Simulation summary

silicon (110) surface, fully hydrogen-terminated with one H per top Si atom, after adsorbing 4.8 HCl per nm², 1.25 nm² cell | r2SCAN+rVV10 (remark: a rebuilt layer, which a real surface needn't reach; from a provisional projection) | pre-modification mean ICOHP of intact back bonds to Si for lifted surface Si coordinated by 2 added Cl -5.58 eV | average ICOHP of the intact back bonds to Si after modification, for a lifted surface Si atom bonded to 2 added Cl -5.67 eV